Calculated properties

| crystal | space group | functional | result |
|---|---|---|---|
| GeO6Sr2Zr | Fm-3m | r²SCAN | average QTAIM atomic volume of Sr 15.9 Å³; average QTAIM atomic volume of Zr 9.6 Å³; average QTAIM atomic volume of Ge 5.9 Å³; average QTAIM atomic volume of O 12.9 Å³ |
| Cs3O14Ta5 | P31m | r²SCAN | average QTAIM atomic volume of Cs 35.2 Å³; average QTAIM atomic volume of Ta 11.5 Å³; average QTAIM atomic volume of O 18.2 Å³ |
| BaS3Te | Pna21 | r²SCAN+rVV10 | average QTAIM atomic volume of Ba 27.4 Å³; average QTAIM atomic volume of Te 21.5 Å³; average QTAIM atomic volume of S 31.2 Å³ |
| H2LiMn3O12P3 | C2/c | r²SCAN+U | average QTAIM atomic volume of Li 3.7 Å³; average QTAIM atomic volume of Mn 10.3 Å³; average QTAIM atomic volume of H 1.2 Å³; average QTAIM atomic volume of P 2.8 Å³; average QTAIM atomic volume of O 14.9 Å³ |
| C2CuO6Tl2 | P21/c | r²SCAN+U | average QTAIM atomic volume of Tl 29.7 Å³; average QTAIM atomic volume of Cu 9.2 Å³; average QTAIM atomic volume of C 3.3 Å³; average QTAIM atomic volume of O 13.9 Å³ |
| In3La3Zn2 | Immm | r²SCAN | average QTAIM atomic volume of La 24.9 Å³; average QTAIM atomic volume of Zn 20.6 Å³; average QTAIM atomic volume of In 31.4 Å³ |
| CsPS4Sr | P21/m | r²SCAN+rVV10 | average QTAIM atomic volume of Cs 37.8 Å³; average QTAIM atomic volume of Sr 18.7 Å³; average QTAIM atomic volume of P 9.8 Å³; average QTAIM atomic volume of S 31.9 Å³ |
| Ge2O8Ra3Zn | P-3m1 | r²SCAN | average QTAIM atomic volume of Ra 26.1 Å³; average QTAIM atomic volume of Zn 9.2 Å³; average QTAIM atomic volume of Ge 7.8 Å³; average QTAIM atomic volume of O 14.9 Å³ |
| InIr2U2 | P4/mbm | r²SCAN | average QTAIM atomic volume of U 19.6 Å³; average QTAIM atomic volume of Ir 22.5 Å³; average QTAIM atomic volume of In 21.7 Å³ |
| AgLa2NiZn | P21/m | r²SCAN | average QTAIM atomic volume of La 25.0 Å³; average QTAIM atomic volume of Ni 19.3 Å³; average QTAIM atomic volume of Ag 29.3 Å³; average QTAIM atomic volume of Zn 19.2 Å³ |
| HfCu3Zn | P21/m | r²SCAN | average QTAIM atomic volume of Hf 14.1 Å³; average QTAIM atomic volume of Cu 14.1 Å³; average QTAIM atomic volume of Zn 13.4 Å³ |
| Fr2MgTe2 | Ibam | r²SCAN+rVV10 | average QTAIM atomic volume of Fr 47.9 Å³; average QTAIM atomic volume of Mg 7.4 Å³; average QTAIM atomic volume of Te 61.1 Å³ |
| Br6GdSc | C2 | r²SCAN+rVV10 | average QTAIM atomic volume of Gd 16.9 Å³; average QTAIM atomic volume of Sc 10.3 Å³; average QTAIM atomic volume of Br 38.6 Å³ |
| HfNbTi3 | P-1 | r²SCAN | average QTAIM atomic volume of Hf 22.0 Å³; average QTAIM atomic volume of Ti 15.8 Å³; average QTAIM atomic volume of Nb 22.8 Å³ |
| Y2PtSe | Cmcm | r²SCAN | average QTAIM atomic volume of Y 15.5 Å³; average QTAIM atomic volume of Pt 31.0 Å³; average QTAIM atomic volume of Se 31.4 Å³ |
| Ag3F8Pd | C222 | r²SCAN | average QTAIM atomic volume of Ag 19.7 Å³; average QTAIM atomic volume of Pd 10.5 Å³; average QTAIM atomic volume of F 15.0 Å³ |
| Mn2FeZnC | P4/mmm | r²SCAN | average QTAIM atomic volume of Mn 11.3 Å³; average QTAIM atomic volume of Fe 11.8 Å³; average QTAIM atomic volume of Zn 15.3 Å³; average QTAIM atomic volume of C 10.0 Å³ |
| MnRu5Sc2Si2 | P4/mbm | r²SCAN | average QTAIM atomic volume of Sc 10.3 Å³; average QTAIM atomic volume of Mn 11.2 Å³; average QTAIM atomic volume of Ru 19.2 Å³; average QTAIM atomic volume of Si 10.1 Å³ |
| CoNbO4 | C2/m | r²SCAN+U | average QTAIM atomic volume of Co 7.2 Å³; average QTAIM atomic volume of Nb 9.7 Å³; average QTAIM atomic volume of O 13.2 Å³ |
| Mg2Sc2Y | Cmcm | r²SCAN | average QTAIM atomic volume of Y 23.9 Å³; average QTAIM atomic volume of Sc 21.5 Å³; average QTAIM atomic volume of Mg 29.0 Å³ |
| Rb2PtI5 | Cmmm | r²SCAN+rVV10 | average QTAIM atomic volume of Rb 30.7 Å³; average QTAIM atomic volume of Pt 19.3 Å³; average QTAIM atomic volume of I 46.5 Å³ |
| Mg5Pt | P-62m | r²SCAN | average QTAIM atomic volume of Mg 8.1 Å³; average QTAIM atomic volume of Pt 54.0 Å³ |
| Ba3SrAm2Ir2O12 | P-4 | r²SCAN | average QTAIM atomic volume of Ba 22.3 Å³; average QTAIM atomic volume of Sr 17.4 Å³; average QTAIM atomic volume of Am 15.4 Å³; average QTAIM atomic volume of Ir 11.7 Å³; average QTAIM atomic volume of O 12.9 Å³ |
| high-temperature clinoenstatite (MgO3Si) | - | r²SCAN | average QTAIM atomic volume of Mg 4.8 Å³; average QTAIM atomic volume of Si 2.8 Å³; average QTAIM atomic volume of O 15.4 Å³ |